Simulation summary

P incorporated on the Si sublattice (P_Si) (next to 2 C) in Si4C in #141 (substituted fraction x = 1/40) was studied in r2SCAN+SOC (remark: doubtful: it includes the strain energy of another functional's geometry), where its ΔE_sub equals 0.68 eV.
Neutral antisite Pd on the Mg sublattice (Pd_Mg) in Mg3Y3PdGa2 in #157 (27-atom supercell) was studied in optB88-vdW, where its DOS within ~0.4 eV of EF equals 0.779 states/eV per atom.
A film with its surfaces parallel to the (110) planes of TiRu2Ge (with a thickness of about 8 Å) was studied in optB86b-vdW, where its electron work function equals 4.53 eV.
Mo2Sb3 (100) in #12 (film 11.8 angstroms in thickness) was studied in r2SCAN meta-GGA, where its surface formation energy equals 0.62 J m-2.
Neutral N at an interstitial site (N_i) in Ba6RhPd2Au in #146 (30-atom supercell, elemental reference states) was studied in DFT (PBEsol), where its formation energy equals -0.58 eV.
InGaTe3 in #14 was studied in HSE06 hybrid DFT, where its computed min. direct gap equals 1.382 eV.
The (10-10) surface of YSc2S3 in P-3m1 (12.9 Å film) was studied in HSEsol+SOC, where its electron work function equals 3.72 eV.
La2CoAlO6 in #148 was studied in WC, where its harmonic average of the effective mass of holes over crystal directions equals 3.185 m_e.
Within HSE06 hybrid DFT, Sn substituting for Ge (5-fold site) in LaCoGe3 in I4mm (1 in 15) is found to have a DOS within ~0.4 eV of EF of 0.286 states/eV per atom.
Within AM05, Nb at a substitutional site (Nb_Pd) in Pd in #225 (substituted fraction x = 1/27) (remark: doubtful: it includes the strain energy of another functional's geometry) is found to have a ΔE_sub of -2.86 eV.
Within r2SCAN meta-GGA, CrFe2Pt9 in P4/mmm (remark: not the ground state) is found to have a DOS within ~0.4 eV of EF of 0.831 states/eV per atom, a spin polarization near the Fermi level of 9.84 % and a maximum local spin moment of 3.609 μ_B.
BaMoSbO6 in #149 was studied in rVV10, where its DOS within ~0.4 eV of EF equals 0.276 states/eV per atom.
Sc5SbSe5 in C2/m was studied in r2SCAN meta-GGA, where its E_f equals -1.78 eV atom⁻¹.
Within r2SCAN+rVV10, a neutral Se monovacancy (V_Se) (site 1 of 4) in NbWMo2Se8 in #44 (24-atom supercell, elemental reference states) (remark: doubtful: the cells may differ in a second way, such as a distortion that only some of them made, so their differences needn't come from the stated change) is found to have a formation energy of 2.68 eV.
A neutral Pt monovacancy (V_Pt) (14-fold site) in Sc4Pt3Ag in #166 (32-atom supercell) was studied in WC, where its DOS within ~0.4 eV of EF equals 0.743 states/eV per atom.
In incorporated on the Sb sublattice (In_Sb) in AuSb in #62 (substituted fraction x = 1/16) was studied in HISS, where its DOS within ~0.4 eV of EF equals 0.310 states/eV per atom.
HfNi7Mn8 in #227 (two widely spaced dopants) was studied in r2SCAN+rVV10 (remark: doubtful), where its E(pair) − E(isolated defects) equals -0.069 eV.
Within HSE06 hybrid DFT, Pt2AgCu4 (11-20) in #160 (film 5.4 angstroms in thickness) is found to have an electron work function of 4.51 eV.
Within SevenNet-0 (machine-learned potential), V2Ir3Al in #123 is found to have a modulus of rigidity (Hill average) of 43.24 GPa, a Hill-averaged Young's modulus of 122.2 GPa, an elastic stiffness coefficient c11 of 267.0 GPa, an elastic stiffness coefficient c12 of 212.8 GPa, an elastic stiffness coefficient c13 of 229.0 GPa and an elastic stiffness coefficient c33 of 251.6 GPa.
Within HSE12s, layered perovskite NaLaTiO4 (100) (film 7.5 angstroms in thickness) is found to have a computed E_gap of 4.83 eV.
Within AM05, Cs2K4I5Br in Amm2 (remark: doubtful: it includes the strain energy of another functional's geometry) is found to have an E_f of -1.57 eV atom⁻¹.
A neutral Ag monovacancy (V_Ag) (8-fold site) in Pd7Ag6 in #166 (52-atom supercell) was studied in r2SCAN meta-GGA, where its DOS within ~0.4 eV of EF equals 0.573 states/eV per atom.
BaSrTe2 (11-20) in #160 (film 7.0 angstroms in thickness) was studied in PBEsol+D3(BJ), where its CBM depth below vacuum equals 1.87 eV.
Within r2SCAN meta-GGA, Sc2Ti2Sn2N (001) in #139 (film 22.1 angstroms in thickness) is found to have an electron work function of 3.54 eV.